DFT results

Within r2SCAN, the 119Sn Mössbauer resonance in orthorhombic Ca₂InSn₅ (Pbam, #55) is found to have a mean isomer shift against CaSnO3 or SnO2 of 2.57 mm/s. The 119Sn Mössbauer resonance in monoclinic CsK₃Zn₂Sn₂ (Pm, #6) was studied in r2SCAN, where its mean isomer shift against CaSnO3 or SnO2 equals 1.99 mm/s. The 119Sn Mössbauer resonance in tetragonal Ba₂SrPt₄Sn₃ (P-4m2, #115) was studied in r2SCAN, where its mean isomer shift against CaSnO3 or SnO2 equals 1.77 mm/s. Within r2SCAN, the 119Sn Mössbauer resonance in orthorhombic Mg₈Pd₂Sn₃ (Cmmm, #65) is found to have a mean isomer shift against CaSnO3 or SnO2 of 2.20 mm/s. The 119Sn Mössbauer resonance in rhombohedral Rb₃SnBr₆ (R-3, #148) was studied in r2SCAN+rVV10, where its mean isomer shift against CaSnO3 or SnO2 equals 2.64 mm/s. The 119Sn Mössbauer resonance in monoclinic MgRhSn₃ (C2/m, #12) was studied in r2SCAN, where its mean isomer shift against CaSnO3 or SnO2 equals 2.22 mm/s. Within r2SCAN+rVV10, the 119Sn Mössbauer resonance in tetragonal BaSn₂P₂ (P4₂mc, #105) is found to have a mean isomer shift against CaSnO3 or SnO2 of 1.84 mm/s. The 119Sn Mössbauer resonance in Remeika phase Nd₃Ir₄Sn₁₃ (Pm-3n, #223) was studied in r2SCAN, where its mean isomer shift against CaSnO3 or SnO2 equals 2.06 mm/s. The 119Sn Mössbauer resonance in orthorhombic Ba₂PtSn₃ (Fmmm, #69) was studied in r2SCAN, where its mean isomer shift against CaSnO3 or SnO2 equals 2.01 mm/s. The 119Sn Mössbauer resonance in orthorhombic BaAl₂Sn₂ (Pnma, #62) was studied in r2SCAN, where its mean isomer shift against CaSnO3 or SnO2 equals 1.85 mm/s. The 119Sn Mössbauer spectrum of La3Cu2Sn3 (Cmcm) was studied in r2SCAN, where its mean isomer shift against CaSnO3 or SnO2 equals 1.85 mm/s. Within r2SCAN, the 119Sn Mössbauer resonance in orthorhombic Mn₂CuSn₂ (Pmma, #51) is found to have a mean isomer shift against CaSnO3 or SnO2 of 1.86 mm/s.